Calculations on CdZn4S3Se2 (space group R3m) with HSE (remark: doubtful: it includes the strain energy of another functional's geometry) yield a heat of formation of -0.88 eV atom⁻¹. Calculations on YNi4Sn (space group Cmmm) with GGA-PBEsol yield a heat of formation of -0.42 eV atom⁻¹.